Calculated properties

| Crystal | Space group | System | Functional | Remark | Result |
|---|---|---|---|---|---|
| adsorbed H atom on Co/Si-terminated CoSi(100) in the presence of preadsorbed Si (16.2 atoms nm⁻²) | - | periodic surface cell of 1.17 square nanometres | RPBE//rev-vdW-DF2 | the same calculation in rev-vdW-DF2 missed its lab check on clean surfaces; the surface itself rearranges; the layer rearranges into a lower form than its reference; the layer is metastable | formation energy (against H2(g)) -0.77 eV; change in adsorption energy from the clean surface (positive if weaker) -0.65 eV |
| H-covered 4H-SiC(000-1) with bilayer steps | - | cell's unreacted Si-H bonds (3, held in place) around the step SiH2(g) + H* → SiH3* (at a surface Si atom at a step's edge; with very narrow terraces), 2.6 nm² cell | PBEsol Born charges | not checked against measurements; rough, from few k-points | summed infrared intensity of their stretches (before the step, field normal to the surface) 16 km/mol |
| NH2- and NH-terminated a-Si3N4 (rearranged structure) | - | recoil ejection of NH2 from the surface, COM kick to NH2 along the outward normal, 1 N-Si bond to slab, group's N at depth 0.75 Å from topmost atom, A_cell = 1.16 nm², T = 0 K | r2SCAN molecular dynamics | not checked against measurements; a learned potential made the glass | outward kinetic energy left to the NH2 once it has escaped (estimated after a recoil of 6.206 eV) 0.30 eV; outward kinetic energy left to the NH2 once it has escaped (estimated after a recoil of 7.251 eV) 1.49 eV |
| reaction Ru(chd)(CO)3* → Ru(chd)(CO)2* + CO* on Ru(0001) precovered with 5.0 O per nm² | - | 1.59 nm² cell, chd: 1,3-cyclohexadiene | harmonic transition-state theory on r2SCAN+rVV10//rev-vdW-DF2 | the same calculation in rev-vdW-DF2 missed its lab check on clean surfaces' barriers; may be too fast, as any rise to the separated fragments isn't counted | log10 of the forward rate constant in s⁻¹ (200 °C) 10.0; log10 of the forward rate constant in s⁻¹ (300 °C) 10.6; log10 of the forward rate constant in s⁻¹ (400 °C) 11.0; log10 of the reaction probability per collision from the gas (300 °C, if the layer doesn't block it) 0.0 |
| Cu | Fm-3m | Ir on Cu's site | RPBE + defect scattering theory | - | residual resistivity in the dilute limit 5.27 μΩ cm per at.% |
| Si | - | substitutional vanadium | DD-RSH-CAM | - | distance from the V atom to its nearest neighbour, Si (charge +1) 2.52 Å; displacement of the V atom from the lattice site (charge +1) 0.23 Å; distance from the V atom to its nearest neighbour, Si (charge 0) 2.48 Å; displacement of the V atom from the lattice site (charge 0) 0.32 Å; distance from the V atom to its nearest neighbour, Si (charge -1) 2.43 Å; displacement of the V atom from the lattice site (charge -1) 0.13 Å |
| TS1 for Si–Ge cleavage by HF in the SiGe cluster model SiH2(GeH3)-GeH3 in aqueous solution | - | 3 further explicit waters, etchant at 1 mol/L, associative path; at this point: Si-F forms and 2 H transfers | B3LYP-D4/C-PCM | - | Si-Ge distance (bond to the leaving group) 2.515 Å; magnitude of the imaginary frequency 432 cm-1; Si-F distance (forming bond) 1.918 Å; angle between the forming bond and the bond to the leaving group 177 degrees |
| layer of CN adsorbates on the mixed Sc–Si termination of ScSi(010) (axis convention c < a < b) | - | periodic surface cell of 1.16 square nanometres | optB88-vdW//rev-vdW-DF2 | not checked against measurements | mean formation energy per adsorbate (0.9 per nm², against CH4(g), NH3(g) and H2(g)) 1.00 eV; mean formation energy per adsorbate (3.4 per nm², against CH4(g), NH3(g) and H2(g)) 1.08 eV; mean formation energy per adsorbate (4.3 per nm², against CH4(g), NH3(g) and H2(g)) 1.20 eV; mean formation energy per adsorbate (5.2 per nm², against CH4(g), NH3(g) and H2(g)) 1.33 eV; mean formation energy per adsorbate (6.9 per nm², against CH4(g), NH3(g) and H2(g)) 1.66 eV |
| polycrystalline C11b WSi2 interconnect line with a 0.5 nm nonconducting liner | - | AR = 2 (depth/width), T = 295 K, fully diffuse walls (p = 0), grain size equal to line width | r2SCAN + a Boltzmann-Landauer line model | not checked against measurements; some of the line model's inputs missed their lab checks; the comparison may favor copper; the grain boundaries' resistance may depend on the cell; the grain boundaries' resistance may not be converged; another form of a grain boundary would change it | ratio of its resistance to that of a Cu line with a 2 nm liner (10 nm wide trench) 13.5; ratio of its resistance to that of a Cu line with a 2 nm liner (20 nm wide trench) 18.3; ratio of its resistance to that of a Cu line with a 2 nm liner (50 nm wide trench) 17.0 |
| amorphous phase of In-Ga-Zn-O with 3:2:1 cation stoichiometry | - | O atom (neighbours Ga at 1.92 Å (which has 3 O), In at 2.13 Å (6 O), In at 2.16 Å (5 O); 3.0 Å from the defect) at an O vacancy (charge 0; the missing O was bonded to 3 In and 1 Ga; nearest metals Ga at 1.4 Å, In at 1.8 Å, In at 2.3 Å, In at 2.9 Å and Ga at 3.7 Å) | HSE06 ΔSCF on r2SCAN geometries | not checked against measurements; a learned potential made the glass; the structure isn't a minimum in HSE06 | core-level O 1s binding-energy shift (relative to its element's mean in the defect-free film) -0.20 eV |
| gas-phase reaction SiHMe(OEt)2 + H2O → SiHMe(OH)(OEt) + EtOH | - | - | transition-state theory on r2SCAN-D4//PBE0-D3(BJ) | not checked against measurements; the barrier from the reactants' complex may be much higher | log10 of the rate per molecule in s⁻¹ under 100 Pa of the co-reactant (200 °C) -7.6; log10 of the rate per molecule in s⁻¹ under 100 Pa of the co-reactant (300 °C) -6.0; log10 of the rate per molecule in s⁻¹ under 100 Pa of the co-reactant (400 °C) -4.9 |
| Zr substituting for Ni at the Σ5 (310)[001] symmetric tilt grain boundary in CsCl-type NiAl | - | one solute atom per 0.78 nm² | RPBE | not checked against measurements | Rice-Wang change in the work of separation per solute atom (negative if embrittling) (solute left where the cleavage finds it) 0.42 eV |
| pair of neutral Cl and Ir atoms in vacuum | - | lowest electronic state found, relative to the separated-atom limit | scalar-relativistic CCSD(T) | not checked against measurements | interaction energy (0.9 Å apart) 215.2 eV |
| zinc-blende InP | F-43m | vacancy of In, charge -1, spin 1, about C2v symmetry, nucleus: P with 3 In at 2.56 Å, with the most spin, mean of 2 alike | HSE06 | a lower, rearranged state exists; the ground state is unsure; the isotropic part lacks core polarization | isotropic ³¹P hyperfine coupling a 148 MHz; axial ³¹P hyperfine coupling b (A∥ = a + 2b) 117 MHz |
| wurtzite-type ZnO(10-10), clean surface | - | ligand transfer O* + Hacnac → O-H* + acnac* (acnac = 4-iminopent-2-en-2-olate), which hands acnac to a top Zn atom (originally bonded to 3 O), in-plane supercell area: 1.34 nm2 | r2SCAN+rVV10 | not checked against measurements | activation barrier (from the adsorbed state) 0.22 eV; transition-state energy (relative to the separated reactants) -1.65 eV; reverse barrier 0.03 eV |
| H-covered In0.5Ga0.5P(001)-2×2 | - | reaction In(CH3)3(g) + H* → In(CH3)2* + CH4(g) (exchange with a surface group; the molecule's C atom bonds to the surface group's H atom, and the rest of the molecule stays on the surface) at a surface P atom, one H on each dimer, 1.28 nm² cell | transition-state theory on r2SCAN+rVV10 | not checked against measurements; one random arrangement of the alloy | log10 of the rate of crossing the barrier in s⁻¹ (from the gas at 1 Torr, per free site, 400 °C) 1.5; log10 of the rate of crossing the barrier in s⁻¹ (from the gas at 1 Torr, per free site, 550 °C) 1.3; log10 of the rate of crossing the barrier in s⁻¹ (from the gas at 1 Torr, per free site, 700 °C) 1.2; log10 of the rate constant of crossing the barrier in s⁻¹ (from the adsorbed state, 400 °C) 6.7; log10 of the rate constant of crossing the barrier in s⁻¹ (from the adsorbed state, 550 °C) 7.8; log10 of the rate constant of crossing the barrier in s⁻¹ (from the adsorbed state, 700 °C) 8.5 |
| B19 WIr | - | - | HSE06 | not checked against measurements | Fermi surface area summed over both spins 39.3 Å⁻²; mean Fermi velocity 7.87 ×10⁵ m/s; density of states at the Fermi level 0.508 states/(eV atom) |
| tetragonal (P42/nmc) Hf0.5Zr0.5O2 with Gd on 12.5% of the cation sites and compensating vacancies on 3.12% of the O sites | - | clamped to the polar phase's (111) plane at -2% biaxial strain, in its own lowest orientation, one quasi-random Hf14Zr14Gd4O62 cell | LDA | not checked against measurements; the tetragonal cell is distorted, and is tetragonal only on average; nearer to cubic than to tetragonal | mean optical permittivity 5.26 |
| a-SiO2 with OH coverage of 4.1 nm⁻² | - | N atom (in a molecule with no bond to the surface; bonded to H and 2 C) of intact adsorbed pyrrole, adsorbed at an areal density of 0.69/nm² | PBEsol ΔSCF on r2SCAN+rVV10 geometries | its lab check passed, but had no case like this; one small patch, and a learned potential made the glass; the surface is metastable, as it has a lower form | core-level N 1s binding energy (from the vacuum level of the adsorbate-free surface, calibrated to one measured line) 406.10 eV |
| OH-terminated α-Al2O3(0001) with 15.3 bridging OH nm⁻² | - | band of the antisymmetric Si-H stretch of SiH3 bonded to O (2 modes per cell) at the reacting site after the step O-H* + SiH3(NSi2H6) → O-SiH3* + disilazane, slab model with a cell area of 1.4 nm² | PBEsol | not checked against measurements; the product may have lower forms; rough, from few k-points | infrared intensity (per cell, summed over both in-plane directions) 510 km/mol |
| amorphous InGaZnO4 with a low mass density of 5.53 g cm⁻³ | - | Zn atom (with a share of the trapped electrons; neighbours O at 1.90 and 1.94 Å; nearest metal In at 2.61 Å; 2.83 Å from the defect) at an O vacancy holding one H (charge -1; as H on metal; the missing O was bonded to 1 Ga and 2 Zn; nearest metals Ga at 1.6 Å, Zn at 2.4 Å, Zn at 2.8 Å, Zn at 3.3 Å and Ga at 3.3 Å) | r2SCAN ΔSCF | not checked against measurements; a learned potential made the glass; metals trap two of the electrons, and in HSE06 such forms are almost never as stable as charge +1; without the cell's charged background, about 0.2 eV higher per unit of positive charge | core-level Zn 2p binding-energy shift (relative to its element's mean in the defect-free film) 0.43 eV |
| SiH3SiH2SiH2 on the Si-terminated PtSi(011) surface (axes b < a < c) | - | - | rev-vdW-DF2 | - | net Bader charge on the adsorbate 0.14 e; work function change on adsorption (one adsorbate per 1.58 nm²) -0.15 eV; highest harmonic wavenumber of the adsorbate 2151 cm-1 |
| rhombohedral perovskite LaAlO3 | - | substitutional C impurity at the Al site (C_Al) | r2SCAN with HSE06 band edges | this method missed its lab check on levels | zero phonon line (hole capture at charge 0) 3.93 eV; relaxation energy (hole capture at charge 0) 1.82 eV; mean phonon energy (hole capture at charge 0) 85 meV; lower bound on the Huang Rhys factor (hole capture at charge 0) 21.4; classical barrier to nonradiative capture (hole capture at charge 0) 0.61 eV; emission width at 300 K (hole capture at charge 0) 0.96 eV |
| aqueous oxidation of the Si-Si bond of SiH2(OH)-SiH2CH3 (a cluster model of carbon-doped silicon) by HO2⁻ | - | 3 more waters included explicitly, 1 mol dm⁻³ etchant, oxidation proceeds stepwise | B3LYP-D4/C-PCM | this method missed its lab check | Gibbs energy rise at 25 °C (between the two points that set ωB97M-V's barrier) 44.7 kJ/mol |
| LaF3(0001) | - | reaction La* + 3 F* + Hacac(g) → La vacancy + LaF2(acac)(g) + HF(g) at a top La atom (originally bonded to 9 F), in-plane supercell area: 1.33 nm2 | ωB97M-V//r2SCAN+rVV10 | r2SCAN+rVV10 missed its lab check on which materials etch | overall reaction energy per atom removed 5.96 eV |
| amorphous phase of In-Ga-Zn-O with 1:4:1 cation stoichiometry | - | O atom (bonded to 3 Ga; 3.38 Å from the defect) at an O vacancy (charge 0; the missing O was bonded to 1 In and 2 Ga; nearest metals Ga at 1.6 Å, Ga at 1.7 Å, In at 2.0 Å, Ga at 3.0 Å and Ga at 3.3 Å) | HSE06 on r2SCAN geometries | such values missed their lab check; a learned potential made the glass | quadrupole coupling C_Q of ¹⁷O 6.57 MHz |
| CH3C(CH3)CH3 on Ru/Si-terminated RuSi(110) (CsCl prototype) | - | - | rev-vdW-DF2 | - | net Bader charge on the adsorbate -0.58 e; work function change on adsorption (one adsorbate per 0.97 nm²) -0.38 eV; highest harmonic wavenumber of the adsorbate 2980 cm-1 |
| gas-phase ion-pair formation e⁻ + MoCp(NH2) → Mo(NH2)⁺ + Cp⁻ + e⁻ | - | - | CCSD(T)//ωB97X-D3(BJ) | not checked against measurements | thermochemical threshold energy at 0 K 8.95 eV |
| Pt(111)/amorphous HfO2/Pt(111) stack | - | O atom (bonded to 4 Hf at 2.07 to 2.37 Å; 3.1 Å into the amorphous HfO2 from the electrode's outer plane) in a stack | PBEsol ΔSCF on r2SCAN geometries | atoms' shifts narrowly missed their lab check; one small model of the interface; the stack has a lower, rebuilt form; the oxide's binding energies are probably too high | core-level O 1s binding energy (from the Fermi level, calibrated to one measured line) 530.00 eV |
| Al | - | substitutional Li (Li_Al) | r2SCAN | the same calculation in PBEsol missed its lab check | relaxation volume 0.0 Å³; slope of the formation energy with tensile biaxial strain in the (111) plane 0 meV/%; slope of the formation energy with tensile strain under uniaxial stress along [100] 0 meV/% |
| amorphous In-Ga-Zn oxide (In:Ga:Zn = 1:1:2) | - | O atom (bonded to 1 In, 1 Ga and 2 Zn; 3.70 Å from the defect) at interstitial H (charge +1; as a hydroxyl; nearest metals Ga at 2.4 Å, Zn at 2.6 Å, Zn at 2.8 Å, Ga at 2.8 Å and In at 3.0 Å) | HSE06 on r2SCAN geometries | such values missed their lab check; a learned potential made the glass | quadrupole coupling C_Q of ¹⁷O 4.44 MHz |
| the reaction NH3* → NH2* + H* on Al-terminated Al3Ti(110) | - | - | harmonic transition-state theory on rev-vdW-DF2 | this method missed its lab check on barriers | log10 of the forward rate constant in s⁻¹ (200 °C) 2.0; log10 of the forward rate constant in s⁻¹ (300 °C) 3.8; log10 of the forward rate constant in s⁻¹ (400 °C) 5.0; log10 of the backward rate constant in s⁻¹ (300 °C, per site at unit coverages) 0.8; log10 of the reaction probability per collision from the gas (300 °C) -4.5 |